DFT results

ordered GeSe0.75S0.25 (space group P-1), P incorporated on the Ge sublattice (PGe), ordered alloy, 2i site coordinated by 1 S and 2 Se, mean distance 2.53 Å
functional: r2SCAN+rVV10
nearest-neighbor P-S distance (charge state +1): 2.15 Å
Δr(P) from the lattice site, q = +1: 0.36 Å
nearest-neighbor P-Se distance (charge state -1): 2.32 Å
Δr(P) from the lattice site, q = -1: 0.83 Å